crystal; symmetry; case; theory; remark; result
V on Hf's site in amorphous Hf41Si11N48; -; mean over sites; RPBE on r2SCAN geometries; "not checked against measurements; a learned potential made the glass; some hops differ from the host atom's; sites were chosen for an easy hop of the host's atom"; "binding energy to a neighbouring Hf vacancy (positive if they attract) -0.38 eV; activation energy of the vacancy hop relative to Hf's own (barrier difference less binding) -0.34 eV"
reaction Ti(N(CH3)2)2Cl2* → Ti(N(CH3)2)2Cl* + Cl* on Al-terminated γ-TiAl(110) precovered with 3.7 N(CH3)2 per nm²; -; slab area 1.37 × 10⁻¹⁴ cm² per cell; rev-vdW-DF2; "this method missed its lab check on clean surfaces' barriers; the program warned about an electronic state; the layer rearranges into a higher form than its reference, and a lower one may exist"; "activation barrier from the adsorbed reactant 1.37 eV; energy of the transition state relative to the gas-phase reactant 0.78 eV"
rutile SnO2; -; calcium replacing tin (Ca(Sn)), charge -1, spin 1/2, about Cs symmetry, nucleus: Sn with 6 O at 2.06 to 2.08 Å, 3.58 Å from the atom with the most spin; DD-PBE0 on HSE06 geometries; the isotropic part lacks core polarization; "isotropic ¹¹⁹Sn hyperfine coupling a 12.0 MHz; axial ¹¹⁹Sn hyperfine coupling b (A∥ = a + 2b) -0.49 MHz"
aqueous reaction [Ta(HPO4)(OH)4(H2O)]⁻ + H3PO4 → [Ta(HPO4)(H2PO4)(OH)3]⁻ + 2 H2O; -; ligand, in any protonation state: phosphate; DLPNO-CCSD(T)/CBS//B3LYP-D4 plus ωB97M-V/SMD solvation with no outer waters; not checked against measurements, and ωB97M-V/SMD's mean absolute error on binding constants is 9.3 log units; log10 of the equilibrium constant at 25 °C 9.6
bare, unpassivated (10-10) AlN; -; C atom (bonded to 2 H, C and Ga, and to Al of the surface) of intact adsorbed GaEt3, adsorbed at a surface density of 1.08 × 10¹⁴ per cm²; PBEsol ΔSCF on r2SCAN+rVV10 geometries; "its lab check passed, but had no case like this; at best metastable, as a reacted form is lower"; core-level C 1s binding energy (from the vacuum level of the adsorbate-free surface, calibrated to one measured line) 289.15 eV
wurtzite AlN with Ga on 16.7% of the cation sites and Lu on 16.7% of the cation sites; -; stress-free, one quasi-random Al32Ga8Lu8N48 cell, uniform polarization reversal through the layered hexagonal structure; r2SCAN+rVV10; -; "mean travel of the anions relative to the cations 1.172 Å; effective charge of an anion over its travel -2.99 e"
amorphous InGaZnO_x (In/Ga/Zn molar ratio 3/1/1); -; "O atom (bonded to 4 In; 3.22 Å from the defect) at interstitial H (charge -1; as a hydroxyl; nearest metals Zn at 2.5 Å, Ga at 2.7 Å, In at 2.7 Å, Zn at 2.7 Å and In at 2.9 Å)"; HSE06 on r2SCAN geometries; "such values missed their lab check; a learned potential made the glass; it may ionize in a larger cell; metals trap two of the electrons, and in HSE06 such forms are almost never as stable as charge +1"; quadrupole coupling C_Q of ¹⁷O 2.19 MHz
hydroxylated hexagonal La2O3(0001) (10.0 OH nm⁻²); -; reaction O-H* + AlMe3 → O-AlMe2* + CH4 (first ligand exchange), slab model with a 1.20 nm² lateral cell; r2SCAN+rVV10; other bonds change too; zero-point correction to the reaction energy (from the separated reactants to the separated products) 0.05 eV
alpha-quartz SiO2; -; complex formed by aluminum replacing silicon and tin replacing silicon (Al(Si)–Sn(Si)), charge +1, spin 1, about C1 symmetry, nucleus: O with 1 Si at 1.61 Å and 1 Al at 1.67 Å, 2.83 Å from the atom with the most spin; PBEsol on HSE06 geometries; HSE06, which gave the structure, may spread the hole too far; "isotropic ¹⁷O hyperfine coupling a -3.39 MHz; axial ¹⁷O hyperfine coupling b (A∥ = a + 2b) -7.18 MHz; quadrupole coupling eQVzz/h of ¹⁷O -2.40 MHz; net spin on the atom (in its Voronoi cell) 0.162 electrons"
amorphous In-Zn-O with In:Zn = 1:5; -; "O atom (bonded to 4 Zn; 3.33 Å from the defect) at an O vacancy with one H 2.7 Å away (charge -1; as H on metal; the missing O was bonded to 4 Zn; the metals nearest to the vacant site are Zn at 1.6 Å, Zn at 1.7 Å, Zn at 1.7 Å, Zn at 2.8 Å and Zn at 3.1 Å)"; HSE06 on r2SCAN geometries; "such values missed their lab check; a learned potential made the glass; metals trap two of the electrons, and in HSE06 such forms are almost never as stable as charge +1"; quadrupole coupling C_Q of ¹⁷O 0.63 MHz
HfB2; P6/mmm, no. 191; vacancy-mediated nickel diffusion, Hf-site species + V_Hf pair, chemical-potential range cut off by elemental precipitation or spontaneous vacancies, stability against other compounds not imposed; RPBE on r2SCAN geometries; "the same calculation in r2SCAN missed its lab check; may not be converged with the cell's size; a lower path may be missing; diffusion in real samples may be far faster"; "activation energy of diffusion with equilibrium vacancies (Hf-rich) 8.72 eV; activation energy of diffusion with equilibrium vacancies (B-rich) 5.78 eV"
zinc-blende ZnS; -; carbon replacing sulfur (C(S)); r²SCAN; this charge state isn't settled; "distance from the C atom to its nearest neighbour, S (charge +4) 1.69 Å; displacement of the C atom from the lattice site (charge +4) 2.43 Å; distance from the C atom to its nearest neighbour, S (charge +3) 1.77 Å; displacement of the C atom from the lattice site (charge +3) 2.29 Å; distance from the C atom to its nearest neighbour, S (charge +2) 1.72 Å; displacement of the C atom from the lattice site (charge +2) 1.13 Å"
β-phase Si3N4 (10-10) surface with areal densities of 4.5 NH2/nm² and 4.5 NH/nm²; -; band of the symmetric N-H stretch of hydrogen-bonded NH2 bonded to Si (6 modes per cell) at the reacting site before the step N-H* + HfCl4 → N-HfCl3* + HCl, computational cell 1.3 nm² in area; rev-vdW-DF2; such values missed their lab check in r2SCAN+rVV10; harmonic wavenumber (intensity-weighted mean) 3301 cm-1
α-Al2O3; R-3c; Ga on Al's site next to a vacancy of Al, charge -1, spin 1, about C1 symmetry, nucleus: Al with 6 O at 1.89 to 1.94 Å, part of the defect, 3.74 Å from the atom with the most spin; r2SCAN on HSE06 geometries; the isotropic part lacks core polarization; "isotropic ²⁷Al hyperfine coupling a -0.56 MHz; axial ²⁷Al hyperfine coupling b (A∥ = a + 2b) 0.26 MHz"
amorphous InGaZnO_x (In/Ga/Zn molar ratio 1/2/1); -; O atom (bonded to 1 In and 2 Ga at 1.83 to 2.08 Å), undefected host, quenched structure no. 6; r2SCAN with semicore states; "such values missed their lab check; a learned potential made the glass"; quadrupole coupling C_Q of ¹⁷O 4.91 MHz
ZrO2; P21/c, no. 14; baddeleyite type, a < b < c, β = 99°, shear plane (110), shear direction [00-1], all other σij = 0; r²SCAN; on a k-mesh that may miss the band edges; "calculated band gap (at 0% shear strain) 4.14 eV; calculated band gap (at 1.4% shear strain) 4.12 eV; calculated band gap (at 3.5% shear strain) 4.10 eV; calculated band gap (at 7% shear strain) 4.03 eV; calculated band gap (at 8.8% shear strain) 4.00 eV; calculated band gap (at 10.5% shear strain) 4.00 eV"
gaseous SiCl3(OCH2CF3); -; name: trichloro(2,2,2-trifluoroethoxy)silane; G0W0@ωB97X-D3(BJ)//ωB97X-D3(BJ); -; "binding energy of occupied level 7 (counted from the highest, with levels of like energy grouped) 13.6 eV; binding energy of occupied level 8 (counted from the highest, with levels of like energy grouped) 14.7 eV; binding energy of occupied level 9 (counted from the highest, with levels of like energy grouped) 15.4 eV; binding energy of occupied level 10 (counted from the highest, with levels of like energy grouped) 15.5 eV; binding energy of occupied level 11 (counted from the highest, with levels of like energy grouped) 15.7 eV; binding energy of occupied level 12 (counted from the highest, with levels of like energy grouped) 15.8 eV"
gaseous V(OH)(OEt)2; -; name: diethoxo(hydroxo)vanadium; ωB97M-V//ωB97X-D3(BJ); not checked against measurements; adiabatic electron affinity 0.83 eV
elementary step *SiH → *H + *Si on Ir(100); -; -; RPBE//rev-vdW-DF2; -; activation barrier from the adsorbed reactant 0.85 eV
Al(CH3)Cp adsorbed on Al/Ru-terminated RuAl(110); -; -; rev-vdW-DF2; "an adsorbate's ring lies on the surface, and has nearly left its metal; some starts fell apart, so it may be short-lived"; "shortest bond from adsorbate Al to surface Ru 2.53 Å; shortest bond from adsorbate Al to surface Al 2.61 Å; shortest bond from adsorbate C to surface Ru 2.23 Å; shortest bond from adsorbate C to surface Al 2.27 Å; longest Al-C bond length within the adsorbate 2.22 Å; longest C-C bond length within the adsorbate 1.52 Å"
ZrSSe (S-Zr-Se from the bottom) on HfSe2 bilayer sliding from AbC AcB to AbC BaC stacking; -; stacking notation starts at the bottom, capitals mark anions, common in-plane lattice imposed on the layers; optB86b-vdW; not checked against measurements; "lattice constant 3.718 Å; change in the electrostatic potential step (vacuum above minus below) -96.7 mV; switchable 2D polarization (half the magnitude of the change in the vertical dipole per area) 0.428 pC/m"
amorphous InGaZnO_x (In/Ga/Zn molar ratio 4/1/1); -; "O atom (bonded to 2 In and 1 Ga; 2.96 Å from the defect) at interstitial H (charge -1; as H on metal; nearest metals Zn at 1.8 Å, In at 1.8 Å, Zn at 3.2 Å, Ga at 3.4 Å and Ga at 3.7 Å)"; r²SCAN; "not checked against measurements; a learned potential made the glass; usually not the lowest form at this charge; includes a lasting rearrangement of the glass; without the cell's charged background, about 0.2 eV higher per unit of positive charge; with the core hole its sign may differ"; "initial-state O 1s binding-energy shift (relative to its element's mean in the defect-free film) -0.05 eV; initial-state O 1s binding-energy shift (relative to the same atom without the defect) 0.13 eV"
polar Pca2_1 Hf0.5Zr0.5O2(001) slab between the (110) faces of two tungsten electrodes shorted together; -; 8 cation planes thick, ordered alloy, bcc W strained to fit the film, abrupt single-domain model, polarization counted from cubic fluorite, with Sc in place of all the outermost cations and 1/2 O removed for each outermost cation at its top interface, polarized toward the top interface, at the interface that the polarization points away from; r2SCAN+rVV10; "not checked against measurements; the film became distorted at an interface"; "distance from the film's outermost cations to the electrode's first plane 2.77 Å; buckling of the electrode's first plane 0.24 Å; Bader charge of the nearer half of the electrode 3.05 e/nm²; mean Bader charge of the film's outermost O -1.26 e; greatest height of the film's O beyond its outermost cations 1.45 Å"
aqueous [GeF2(OH)]⁻; -; trigonal pyramidal, singlet; ωB97M-V/SMD//B3LYP-D4 with no outer waters; -; "lowest Wiberg bond order from Ge to F 0.54; highest Wiberg bond order from Ge to F 0.55; Wiberg bond order from Ge to hydroxide 0.72"
isolated Ru adatom on Ru-doped Cu(111) (25% substitution in the first layer); -; -; r2SCAN+rVV10; "not checked against measurements; a lower site may have been missed; the adatom is metastable, as it's lower once it enters or rearranges the surface; it may sink or react before it hops; functionals disagree on its spin; the slab's magnetism may be an artefact; the added element's arrangement is assumed"; "hopping diffusion barrier in the easiest direction 0.547 eV; barrier for exchange with a surface atom 1.168 eV"
reaction H2* + Cl* -> HCl* + H* on aluminum/scandium-terminated Al3Sc(111) precovered with 8.6 Cl/nm²; -; slab area 1.16 × 10⁻¹⁴ cm² per cell; harmonic transition-state theory on r2SCAN+rVV10//rev-vdW-DF2; the same calculation in rev-vdW-DF2 missed its lab check on clean surfaces' barriers; "log10 of the forward rate constant in s⁻¹ (200 °C, per site at unit coverages) -4.0; log10 of the forward rate constant in s⁻¹ (300 °C, per site at unit coverages) -1.7; log10 of the forward rate constant in s⁻¹ (400 °C, per site at unit coverages) 0.0; log10 of the backward rate constant in s⁻¹ (300 °C, per site at unit coverages) 7.8"
InGaZnO4 (R3m) with W on 4% of the In sites (4.9×10²⁰ cm⁻³); -; crystal with Ga and Zn in separate layers, periodic array of neutral dopants, at the undoped r2SCAN lattice, site symmetry 3m, no spin-orbit coupling; r²SCAN; "not checked against measurements; dopant states pin the Fermi level, so the carrier count is an estimate"; "shift of the valence band edge on doping (aligned at the host's cores) -0.001 eV; spectral weight kept by the valence band edge 99 %; share of the valence band edge on W 0.0 %; spin splitting of the valence band edge (minority minus majority) 0.001 eV; shift of the conduction band edge on doping (aligned at the host's cores) -0.003 eV; spectral weight kept by the conduction band edge 90 %"
SiCl4* dissociation to SiCl3* + Cl* on the (111) face of Si-terminated CoSi2 carrying 1.8 PF3 per nm²; -; slab area 1.12 × 10⁻¹⁴ cm² per cell; harmonic transition-state theory on RPBE//rev-vdW-DF2; "may be too fast, as any rise to the separated fragments isn't counted; the reactant is unbound in this method, so this means little"; "log10 of the forward rate constant in s⁻¹ (200 °C) -4.7; log10 of the forward rate constant in s⁻¹ (300 °C) -1.7; log10 of the forward rate constant in s⁻¹ (400 °C) 0.4"
the reaction Mo((CH3)3CN)2(N(CH3)2)2* → Mo((CH3)3CN)2(CH3NCH2)(N(CH3)2)* + H* on Mo(110) precovered with 2.3 (CH3)3CN per nm²; -; 1.75 nm² cell; harmonic transition-state theory on rev-vdW-DF2; "this method missed its lab check on clean surfaces' barriers; may be too fast, as any rise to the separated fragments isn't counted"; "log10 of the forward rate constant in s⁻¹ (200 °C) 8.2; log10 of the forward rate constant in s⁻¹ (300 °C) 9.0; log10 of the forward rate constant in s⁻¹ (400 °C) 9.5"
Ta4N5; I4/m, no. 87; carbon interstitial (C(i)), most favorable site, C coordination: 1 N, host N off-lattice; r²SCAN; -; "shortest C-N distance 1.51 Å; distance of C from the nearest ideal N site (a vacated one) 0.72 Å"
In–P bond oxidation in In(OH)2(H2O)-PH2 (InP cluster model) by aqueous H2O2; -; 6 more waters included explicitly, 1 mol dm⁻³ etchant, oxidation proceeds stepwise; B3LYP-D4/C-PCM; "this method missed its lab check; the metal has fewer neighbors than in many solids, so may react far more easily than its film; the metal may hold too few waters; ωB97M-V's barriers on metals are below measured ones"; Gibbs energy rise at 25 °C (between the two points that set ωB97M-V's barrier) 97.5 kJ/mol
TiSi2O6 (amorphous); -; one He atom, at one cell's bottleneck, in a ring of 3 Ti, 3 Si and 6 O atoms, centred 2.24 Å from the nearest atom of the undisturbed glass, closest contact He to O 2.38 Å, at the transition state; r2SCAN+rVV10; a learned potential made the glass; "Bader charge of He -0.02 e; largest displacement of an atom of the glass 0.16 Å; strain energy of the glass 0.05 eV"